First-principles data

Zr$_{3}$CoAl$_{3}$Sn$_{2}$ intermetallic [P$\bar{6}$2m, No. 189], (10$\bar{1}$0) surface, 12.1 Å slab; HSEsol (remark: doubtful: it includes the strain energy of another functional's geometry); E$_{surf}$: 1.37 J/m²
scandium telluride Sc$_{8}$Te [P$\bar{6}$2m, No. 189], point defect $\mathrm{C_{i}}$ (q = 0), 27-atom simulation cell, Te-rich chemical potentials; PET-OMAD-S (machine-learned potential); defect formation energy: -1.18 eV
rock-salt silver bromide, point defect $\mathrm{I_{Br}}$, 1/16 substitution; GGA-PBEsol; substitutional energy: 0.16 eV
ordered Sb$_{2}$Se$_{0.5}$Te$_{2.5}$ [R3m, No. 160], point defect $\mathrm{As_{Se}}$, 1/4 substitution; r2SCAN+D3(BJ); cell length a: 4.215 Å; c-axis lattice parameter: 60.85 Å; average of the 3 shortest interatomic distances from the doping site: 2.795 Å; ΔV/V (per-atom volumes): -1.432 %
Ti6PtTe2 [P-62m]; v2-sregTM; DOS near E$_{F}$ (about ±0.2 eV): 0.698 states/eV per atom
ZrNbMo$_{2}$Cr$_{4}$C$_{4}$ [I4mm, No. 107]; PET-OMat-S (machine-learned potential); heat of formation: -0.19 eV/atom
Li$_{3}$HTeO$_{4}$ [P2$_{1}$/m, No. 11]; GW (G0W0@r2SCAN); calculated width of the largest electronic gap close to E$_{F}$: 5.991 eV; calculated gap between the highest occupied and lowest unoccupied levels: 5.991 eV
scandium phosphide Sc$_{3}$P [Pnma, No. 62]; LDA; DOS near E$_{F}$ (about ±0.4 eV): 1.147 states/eV per atom
ordered Mg$_{0.5}$Hg$_{0.5}$O(001) [C2/c, No. 15], 8.0 Å slab; HSE; valence band maximum below the vacuum level: 6.56 eV
Pt$_{3}$GeBi$_{5}$ [P31m, No. 157]; GGA-PBEsol; average volume per atom: 24.3 Å³ per atom
MgY$_{2}$Rh$_{3}$ intermetallic [P$\bar{3}$m1, No. 164], (10$\bar{1}$0) surface, 12.1 Å slab; r²SCAN; E$_{surf}$: 1.62 J/m²
GaAl$_{2}$AsSb$_{2}$(010) [Cm, No. 8], 6.4 Å slab; GGA-PBEsol; valence band maximum below the vacuum level: 4.87 eV
scandium zirconium tantalum oxide ScZrTaO$_{6}$ [P4$_{2}$nm, No. 102], point defect $\mathrm{Sc_{Zr}}$ (q = 0), calculated in a cell of 36 atoms; LDA; calculated width of the largest electronic gap close to E$_{F}$: 3.225 eV; calculated gap between the highest occupied and lowest unoccupied levels: 0.000 eV
SnSSe [C2/c, No. 15], 2D form, N = 3 layers; r2SCAN+rVV10; valence band maximum below the vacuum level: 6.61 eV
NaBH4 [P42/nmc], (001) surface, 11.6 Å film; vdW-DF-C09; calculated E$_{g}$ (direct): 6.290 eV
barium calcium zinc sulfide BaCaZnS$_{3}$ [Cmcm, No. 63], point defect $\mathrm{Cd_{Zn}}$, 1/6 substitution; r2SCAN+SOC; substitutional energy: 0.53 eV